First-principles data

BaPd2Cd2 (I4/mmm) by PBEsol -> net magnetic moment μ 0.00 μB per atom
CeGeO4 (I4_1/amd) by r2SCAN -> calculated smallest direct gap 1.95 eV
Sc2Al2C3 (R-3m) by HSE06 -> calculated electronic band gap 0.58 eV
Ca2MgPd13Si2 (I4mm) by r2SCAN -> modulus of rigidity 48 GPa, elastic modulus (E) 127 GPa
CaPr2Y2Pt2Bi (I-42m) by r2SCAN -> volume 27.7 Å^3/atom
Sn2W8Se11S12 (P-3) by r2SCAN+rVV10 -> modulus of rigidity 21 GPa, elastic modulus (E) 55 GPa
RhTi3V4S14 (P3) by r2SCAN -> maximum local magnetic moment 1.69 μ_B, μ0M 0.20 T, E(lowest non-FM order) − E(FM) 12 meV per magnetic atom
CsRbCuAs (Pmn21), neutral Cu vacancy, Cu-rich by r2SCAN -> formation enthalpy 0.36 eV
Ba2Ti6O13 (C2/m) by r2SCAN+U+rVV10 -> K0 141 GPa
Cd2PI (Pna21) by r2SCAN -> ρ 4.92 g/cm^3, energy above the convex hull of competing phases -18 meV/atom, cohesive energy per atom 2.10 eV atom⁻¹
ScSbO2 (R-3m) by r2SCAN -> volume 15.1 Å^3/atom
Pb2TiO6 (Pbcn) by r2SCAN+rVV10 -> ρ 8.39 g/cm^3, energy above the convex hull of competing phases 2 meV/atom, cohesive energy per atom 4.95 eV atom⁻¹
CuSi2P3 (Cc), (13-3) surface by r2SCAN -> surface energy 0.97 J/m2
Ta2Co2GaAs (I-42d) by r2SCAN -> calculated electronic band gap 1.14 eV
CuMg(SO4)F (P-1) by HSE06 -> calculated electronic band gap 4.10 eV
HfSbTe4 (P2/m) by r2SCAN+rVV10 -> formation enthalpy -0.49 eV atom⁻¹
SrLa2Te4 (I-42d) by HSE06 -> calculated electronic band gap 1.89 eV
Tl2Ga2SeS3 (C2/c) by r2SCAN -> volume 26.1 Å^3/atom
Rh2TiIn (P4/mmm) by r2SCAN (remark: the magnetic order is undecided) -> net magnetic moment μ 0.00 μB per atom
Mg2ZnBeTe4 (I-4) by r2SCAN -> ρ 4.47 g/cm^3, energy above the convex hull of competing phases 27 meV/atom, cohesive energy per atom 2.98 eV atom⁻¹
Pd4Sb (221) surface (C2/m) by r2SCAN -> surface energy 1.14 J/m2
HgZnSi2As4 (I-4) by HSE06 -> calculated smallest direct gap 1.42 eV, calculated Eg (with SOC) 1.32 eV
Na2Ni3Ge5 (100) surface (Ibam), no spin by r2SCAN+rVV10 -> electron work function 2.95 eV
AuHg2 (20-21) surface (P6_3/mmc) by r2SCAN+rVV10 (remark: perhaps lowered by a distortion) -> surface energy 0.41 J/m2
ScZr2N3 (203) surface (Pnma) by r2SCAN -> electron work function 2.01 eV
YSc2 (P6/mmm) by r2SCAN -> modulus of rigidity 33 GPa, elastic modulus (E) 81 GPa
La6YBiO12 (R-3) by r2SCAN+rVV10 -> modulus of rigidity 43 GPa, elastic modulus (E) 115 GPa
Be2B2PN5 (C2) by r2SCAN -> formation enthalpy -1.13 eV atom⁻¹
Mg5Zn11O(OH)15F15 (P1) by r2SCAN -> modulus of rigidity 44 GPa, elastic modulus (E) 115 GPa
TaNiB2 (Pnma) by r2SCAN -> ρ 11.46 g/cm^3, energy above the convex hull of competing phases -49 meV/atom, cohesive energy per atom 6.92 eV atom⁻¹, electronic density of states at the Fermi level N(EF) 0.21 per eV per atom [measured: TaNiB2 (phase not stated): density 10.1 g/cm³]
HfMo15C8 (P1) by r2SCAN -> formation enthalpy -0.18 eV atom⁻¹
cinnabar HgTe by HSE06 -> calculated smallest direct gap 1.19 eV [measured: HgTe (F-43m): band gap 0.0 eV (300 K)]